AlRh2Mg2 (001) in I4/mmm, tetragonal (sites: 2) was studied in the study of adsorption in the RPA (on RPBE's orbitals and structures), where its ΔE_RPA(top − best non-top site) for CO equals -0.30 eV.